NaCuZrTe3 (Pnma), (001) surface, 16.3 Å film
functional: HSE06
surface energy: 0.25 J m⁻²

Hf3Ta4NbC8 (#10), point defect Va_Ta^{0} (site 1 of 3), 32-site supercell, all Δμ = 0 relative to the elemental phases
functional: r2SCAN+SOC
remark: doubtful: it includes the strain energy of another functional's geometry
formation enthalpy: 5.69 eV

Pd14BiPbAs4 (#65)
functional: GGA-PBEsol
electronic density of states near the Fermi level (within about 0.4 eV): 0.487 states/eV per atom
ΔH_mix relative to Pd7BiAs2 (I4/mmm) and Pd7PbAs2 (I4/mmm): 1.947 meV per atom

TaCr2 (#227), point defect Zr_Cr, 1 out of 16
functional: r²SCAN
electronic density of states near the Fermi level (within about 0.4 eV): 0.846 states/eV per atom